formula, space group, functional, result
YZrFeGe2, C2/m, HSE06 hybrid DFT, electronic density of states near the Fermi level (within about 0.2 eV) 0.439 states/eV per atom
Cd3Zn3Se5Te, P3m1, LDA+U, electron effective mass 0.07 m_0